Simulation summary

211 MAX phase Ta₂AlC, substitutional lead on the aluminum site (Pb_Al), substituted fraction x = 1/8; r²SCAN; mean density of states in a window of roughly ±0.4 eV centred on EF: 0.327 states/eV per atom
Be2SeTe (P-4m2), neutral Be interstitial, 32-atom cell; r²SCAN; maximum host-atom displacement: 0.069 Å
AcFBrI, free-standing 2D crystal; HISS (remark: doubtful); E_vac − E_CBM: 2.6 eV
orthorhombic ordered Ba₀.₂₅Sr₀.₇₅MgAg (Amm2, orthorhombic); PET-OMat-S (machine-learned potential); polycrystalline shear wave velocity: 1.642 km/s; Debye temperature from elastic constants: 176.7 K
tetragonal hafnium palladium germanide (Hf₂PdGe₂) (P4/mbm, tetragonal), (100) surface, thickness t = 13.1 Å; PET-MAD-S 1.6 (machine-learned potential); specific surface energy: 1.9 J/m2
tetragonal La-Pd-Ga compound La₂PdGa(110) slab (P4/mmm, tetragonal), thickness t = 12.9 Å; TASK; work function φ: 2.1 eV
monoclinic Ti-Al compound TiAl₆ (C2/m, monoclinic), neutral missing titanium atom (v_Ti), 56-atom simulation cell, Ti-rich chemical potentials; vdW-DF3-opt2 (remark: doubtful: it includes the strain energy of another functional's geometry); E_form: 1.7 eV
hexagonal Nb₄AlGeC₂ (P6̄m2, hexagonal), neutral interstitial argon (Arᵢ), 32-atom supercell, referenced to the pure elements; TPSS (remark: doubtful: it includes the strain energy of another functional's geometry); E_form: 7.7 eV